First-principles data

Gd$_{1.25}$In$_{0.75}$O$_3$ in Ia$\bar{3}$, random substitutional alloy; r2SCAN; mixing enthalpy 45.8 meV/atom; Ω (regular solution model) 0.489 eV per shared site; density 7.44 g/cc; (V − V$_{Vegard}$)/V$_{Vegard}$ 0.3 %
Ba$_2$CaF$_6$(001) surface in Immm, Ba termination above 2 F; r2SCAN; scalar surface stress ½ Tr f (positive if tensile) 0.6 N/m
KC$_6$HO$_4$Cl$_2$·2H$_2$O(011) surface in P2$_1$/c, H (out of CHO) termination above O (out of CHO), H$_2$Cl (out of C$_2$H$_2$OCl), H, half a plane of O, C$_2$O (out of C$_2$H$_2$OCl), HO, CH (out of CHO), C, 2 O, HO, C$_2$HCl, CO (out of CHO) and KO, from the bulk band edges; r²SCAN+rVV10; valence band maximum below the vacuum level 5.95 eV
AgCuIn$_2$S$_4$(102) surface in I$\bar{4}$, S termination above AgCuIn$_2$S$_3$, from the bulk band edges; r2SCAN; valence band maximum below the vacuum level 5.43 eV
orthorhombic ferric molybdate(100) surface, O termination above O and MoO; r²SCAN+U; calculated E$_{gap}$ at the surface 2.62 eV
Hf6CO in P-31c, dilute Ir solute; r2SCAN (remark: it replaces O); E$_{sol}$ at the solubility limit 2.86 eV; ΔV on adding the solute 18.8 Å³ per solute atom
CuAlCOCl$_4$(010) surface in P$\bar{1}$, half a plane of Cl termination above O; r²SCAN+rVV10; outward displacement of the outermost Cl atoms relative to the slab centre -0.08 Å
DyAu3Al7 in R-3c, (01-12) surface, ending in Al over Al and AuAl; r2SCAN; work function 3.99 eV
HfSnSi$_2$O$_7$ in C2, O vacancy ($\mathrm{V_{O}}$), 4c site (0.14, 0.19, 0.26); r²SCAN with HSE06 band edges; zero-phonon line energy E$_{ZPL}$ for capture of a hole by the defect with charge +1 2.17 eV; relaxation energy for hole capture in charge state +1 1.86 eV; average phonon energy for hole capture in charge state +1 41 meV; S (Huang–Rhys, lower bound) for h⁺ capture at q = +1 45.6; ΔE$_b$ (classical, nonradiative hole capture, q = +1) 0.01 eV
CaAlSiO$_4$F in C2/c, O vacancy ($\mathrm{V_{O}}$), 8f site at (0.2, 0.43, 0.91); r²SCAN with HSE06 band edges (remark: further charges may be stable); no-phonon line energy for electron trapping by the defect in charge state +1 3.71 eV; lattice relaxation energy for electron capture by the +1 charge state 1.67 eV; average phonon energy for electron capture in charge state +1 70 meV; Huang–Rhys factor (lower bound) for electron capture in the +1 charge state 23.9; classical barrier for electron capture by multiphonon emission at a center of charge +1 0.62 eV; E$_{em}$ (radiative e⁻ capture, initial charge +1) 2.04 eV
monoclinic HfO2 in P21/c, Ca on Hf's site next to Ta on Hf's site; r2SCAN; metastable (0/1-) level relative to the valence band maximum 0.07 eV
Al$_{0.5}$Ga$_{1.5}$Se$_3$ in Cc, random substitutional alloy; r2SCAN; enthalpy of formation -0.78 eV/atom
barium superoxide(010) surface in P2$_1$/c, O termination above O and Ba; r2SCAN; m$_{loc}$ of the uppermost O sites 0.49 μ_B
chalcopyrite copper aluminum telluride, vanadium-on-Cu substitution, optimal growth conditions for forming the defect; r²SCAN+rVV10 with HSE06 band edges; formation energy (charge +2, Fermi level at VBM) 0.66 eV; formation energy (charge +1, Fermi level at VBM) 0.76 eV; formation energy (charge 0, Fermi level at VBM) 2.00 eV; formation energy (charge -1, Fermi level at VBM) 3.96 eV; formation energy (charge -3, Fermi level at VBM) 8.14 eV; formation energy (charge -4, Fermi level at VBM) 10.81 eV
U2O3Br4 in C2/m; r²SCAN+rVV10; mean atomic volume 28.4 Å³ per atom
rhombohedral boron carbide, H at an interstitial site ($\mathrm{H_{i}}$), optimal growth conditions for forming the defect; r²SCAN with HSE06 band edges; formation energy (charge +1, Fermi level at VBM) 0.32 eV; formation energy (charge 0, Fermi level at VBM) 2.68 eV
Al$_4$SnSe$_7$ in Pc, antisite Al on the Sn sublattice ($\mathrm{Al_{Sn}}$); r²SCAN+rVV10 with HSE06 band edges; unpaired electron count at charge +1 0.00; unpaired electron count at charge 0 1; unpaired electron count at charge -1 0.00
A15 Nb$_3$Pt(111) surface, Pt termination above 3 Nb; r2SCAN; work function 3.91 eV
AgC5O3NH4S in C2, (101) surface, ending in O over H; r²SCAN+rVV10; occupied surface-state level above the bulk VBM 0.43 eV; unoccupied surface-state position below the conduction band edge 0.18 eV; scalar surface stress ½ Tr f (positive if tensile) 0.1 N/m
ZnAlAsSe in R3m, Se vacancy ($\mathrm{V_{Se}}$); r²SCAN with HSE06 band edges (remark: further charges may be stable); no-phonon line energy for electron trapping by the defect in charge state +2 1.25 eV; lattice relaxation energy for electron capture by the +2 charge state 0.65 eV; average phonon energy for electron capture in charge state +2 15 meV; Huang–Rhys factor (lower bound) for electron capture in the +2 charge state 43.5; classical barrier for electron capture by multiphonon emission at a center of charge +2 0.14 eV; E$_{em}$ (radiative e⁻ capture, initial charge +2) 0.61 eV
Sc(TeO$_3$)F in Pnna, Zr-on-Sc substitution ($\mathrm{Zr_{Sc}}$), 4c site (0.25, 0, 0.18); DD-RSH-CAM; (1+/1-) level relative to the valence band maximum 4.57 eV; (1+/1-) level's depth below the conduction band minimum 1.37 eV
WMo$_3$S$_8$ in P$\bar{6}$m2; r²SCAN+rVV10; mean atomic volume 18.1 Å³ per atom
α-Al2O3 in R-3c, C on Al's site next to N on O's site; r2SCAN (remark: the host may rearrange around C_Al(-2)); E$_b$ for ($\mathrm{C_{Al}}$-$\mathrm{N_{O}}$)$^{3-}$ formed from $\mathrm{C_{Al}}^{2-}$ + $\mathrm{N_{O}}^{1-}$ (energy cost of separating the pair) 0.98 eV
Ag$_2$Ta$_4$O$_{11}$ in R$\bar{3}$c, Ti-on-Ta substitution ($\mathrm{Ti_{Ta}}$), 18e site (0.36, 0, 0.25); r²SCAN with HSE06 band edges (remark: further charges may be stable); unpaired electron count at charge 0 1; unpaired electron count at charge -1 0.00